Calculated properties

With DFT-r2SCAN, we obtain for Ga2CaB2O7(110) surface in Cmcm, No. 63 a surface energy of 1.0 J/m².
Calculations on antifluorite Na2S with r2SCAN+rVV10 yield a formation energy of -1.3 eV per atom. In experiments on it, the formation enthalpy is -372 kJ/mol (cubic, 298 K).